Computed values

According to DFT (r2SCAN), Be0.6La0.4O1.03N0.11 on a GaN substrate (remark: a learned potential made the glass) has a density ρ of the insulating film of 4.877 g/cm^3 and an ion-clamped dielectric constant of the insulator of 3.791.
At the DFT (r2SCAN) level, amorphous Ta0.7Dy0.3O2.2 on GaN (remark: a learned potential made the glass) shows a density ρ of the insulating film of 7.569 g/cm^3 and an ion-clamped dielectric constant of the insulator of 3.938.
At the DFT (r2SCAN) level, Be0.8In0.2O1.1 on a GaN substrate (remark: a learned potential made the glass) shows a density ρ of the insulating film of 3.836 g/cm^3 and an ion-clamped dielectric constant of the insulator of 3.120.
According to DFT (r2SCAN), amorphous Ta0.7Ga0.3O2.2 on Si (remark: a learned potential made the glass; this method failed its lab check) has a density ρ of the insulating film of 6.275 g/cm^3 and an ion-clamped dielectric constant of the insulator of 3.552.
According to DFT (r2SCAN), Al0.7P0.3O1.8 on an InAs substrate (remark: a learned potential made the glass; this method failed its lab check) has a density ρ of the insulating film of 2.417 g/cm^3 and an ion-clamped dielectric constant of the insulator of 2.249.
According to DFT (r2SCAN), Sr0.6Ti0.4O1.4 on a GaN substrate (remark: a learned potential made the glass) has a density ρ of the insulating film of 3.907 g/cm^3 and an ion-clamped dielectric constant of the insulator of 3.289.
At the DFT (r2SCAN) level, Ta0.6Hf0.4O2.3 on a GaN substrate (remark: a learned potential made the glass) shows a density ρ of the insulating film of 7.550 g/cm^3 and an ion-clamped dielectric constant of the insulator of 4.013.
At the DFT (r2SCAN) level, Ca0.6Hf0.4O1.4 on a 1L-MoTe2 substrate (remark: a learned potential made the glass; this method failed its lab check) shows a density ρ of the insulating film of 5.374 g/cm^3 and an ion-clamped dielectric constant of the insulator of 3.384.
At the DFT (r2SCAN) level, Zr0.6Si0.4O2 on a 1L-WS2 substrate (remark: a learned potential made the glass; this method failed its lab check) shows a density ρ of the insulating film of 3.829 g/cm^3 and an ion-clamped dielectric constant of the insulator of 3.316.
According to DFT (r2SCAN), Si0.6Ti0.4O2 on an AlGaAs2 substrate (remark: a learned potential made the glass; this method failed its lab check) has a density ρ of the insulating film of 2.410 g/cm^3 and an ion-clamped dielectric constant of the insulator of 2.713.
According to DFT (r2SCAN), Zr0.7Tb0.3O1.13N0.48 on a GaN substrate (remark: a learned potential made the glass) has a density ρ of the insulating film of 6.150 g/cm^3 and an ion-clamped dielectric constant of the insulator of 5.237.
According to DFT (r2SCAN), SiO1.45N0.36 on a Ga2AsP substrate (remark: a learned potential made the glass; this method failed its lab check) has a density ρ of the insulating film of 2.407 g/cm^3 and an ion-clamped dielectric constant of the insulator of 2.474.
According to DFT (r2SCAN), amorphous Hf0.8Y0.2O1.16N0.5 on monolayer WSe2 (remark: a learned potential made the glass; this method failed its lab check) has a density ρ of the insulating film of 8.678 g/cm^3 and an ion-clamped dielectric constant of the insulator of 4.968.
According to DFT (r2SCAN), amorphous Al2Hf2O7 on GaAs (remark: a learned potential made the glass; this method failed its lab check) has a density ρ of the insulating film of 6.537 g/cm^3 and an ion-clamped dielectric constant of the insulator of 3.517.
According to DFT (r2SCAN), Al0.6Be0.4O1.11N0.12 on a 4H-SiC substrate (remark: a learned potential made the glass) has a density ρ of the insulating film of 2.623 g/cm^3 and an ion-clamped dielectric constant of the insulator of 2.730.
At the DFT (r2SCAN) level, amorphous Si0.6Ti0.4O2 on Ge (remark: a learned potential made the glass; this method failed its lab check) shows a density ρ of the insulating film of 2.410 g/cm^3 and an ion-clamped dielectric constant of the insulator of 2.713.
At the DFT (r2SCAN) level, SiZnO3 on a 4H-SiC substrate (remark: a learned potential made the glass) shows a density ρ of the insulating film of 3.373 g/cm^3 and an ion-clamped dielectric constant of the insulator of 2.612.
According to DFT (r2SCAN), Si0.7P0.3O2.15 on a GaN substrate (remark: a learned potential made the glass) has a density ρ of the insulating film of 2.165 g/cm^3 and an ion-clamped dielectric constant of the insulator of 2.098.
At the DFT (r2SCAN) level, SnSrO3 on a GaN substrate (remark: a learned potential made the glass) shows a density ρ of the insulating film of 5.142 g/cm^3 and an ion-clamped dielectric constant of the insulator of 3.417.
According to DFT (r2SCAN), amorphous Al2Ti2O7 on SiGe3 (remark: a learned potential made the glass; this method failed its lab check) has a density ρ of the insulating film of 3.139 g/cm^3 and an ion-clamped dielectric constant of the insulator of 3.646.
At the DFT (r2SCAN) level, amorphous Ta0.9Ti0.1O2.45 on GaN (remark: a learned potential made the glass) shows a density ρ of the insulating film of 6.625 g/cm^3 and an ion-clamped dielectric constant of the insulator of 4.075.
According to DFT (r2SCAN), Al0.6B0.4O0.91N0.39 on a Ge substrate (remark: a learned potential made the glass; this method failed its lab check) has a density ρ of the insulating film of 2.408 g/cm^3 and an ion-clamped dielectric constant of the insulator of 2.725.
According to DFT (r2SCAN), Er2Mg2O5 on a GaN substrate (remark: a learned potential made the glass) has a density ρ of the insulating film of 6.490 g/cm^3 and an ion-clamped dielectric constant of the insulator of 3.419.
According to DFT (r2SCAN), B0.5Sc0.5O0.91N0.39 on a GaN substrate (remark: a learned potential made the glass) has a density ρ of the insulating film of 2.723 g/cm^3 and an ion-clamped dielectric constant of the insulator of 3.532.
At the DFT (r2SCAN) level, Ti0.6Al0.4O1.8 on a Ge substrate (remark: a learned potential made the glass; this method failed its lab check) shows a density ρ of the insulating film of 3.137 g/cm^3 and an ion-clamped dielectric constant of the insulator of 3.793.
At the DFT (r2SCAN) level, Al0.6Zr0.4O1.7 on a GaN substrate (remark: a learned potential made the glass) shows a density ρ of the insulating film of 4.009 g/cm^3 and an ion-clamped dielectric constant of the insulator of 3.429.
At the DFT (r2SCAN) level, Hf2La2O7 on a GaAs substrate (remark: a learned potential made the glass; this method failed its lab check) shows a density ρ of the insulating film of 7.391 g/cm^3 and an ion-clamped dielectric constant of the insulator of 4.081.
According to DFT (r2SCAN), Ga0.6Y0.4O1.5 on a SiGe substrate (remark: a learned potential made the glass; this method failed its lab check) has a density ρ of the insulating film of 4.951 g/cm^3 and an ion-clamped dielectric constant of the insulator of 3.507.
At the DFT (r2SCAN) level, La2Sr2O5 on a GaN substrate (remark: a learned potential made the glass) shows a density ρ of the insulating film of 4.973 g/cm^3 and an ion-clamped dielectric constant of the insulator of 3.597.
At the DFT (r2SCAN) level, Si0.6La0.4O1.8 on a 1L-WSe2 substrate (remark: a learned potential made the glass; this method failed its lab check) shows a density ρ of the insulating film of 4.076 g/cm^3 and an ion-clamped dielectric constant of the insulator of 2.962.
At the DFT (r2SCAN) level, Zr0.9Zn0.1O1.9 on a GaN substrate (remark: a learned potential made the glass) shows a density ρ of the insulating film of 5.261 g/cm^3 and an ion-clamped dielectric constant of the insulator of 4.456.
According to DFT (r2SCAN), Hf0.5La0.5O1.27N0.32 on an In2AsP substrate (remark: a learned potential made the glass; this method failed its lab check) has a density ρ of the insulating film of 7.418 g/cm^3 and an ion-clamped dielectric constant of the insulator of 4.586.